Simulation summary

- 2H-aluminum nitride, Os substitutional on Al, charge +2, spin 1/2, about Cs symmetry, nucleus: Al with 4 N at 1.85 to 1.97 Å, 3.15 Å from the atom with the most spin, mean of 2 alike: DD-PBE0 on HSE06 geometries (remark: the isotropic part lacks core polarization) isotropic ²⁷Al hyperfine coupling a 13.0 MHz, axial ²⁷Al hyperfine coupling b (A∥ = a + 2b) 2.21 MHz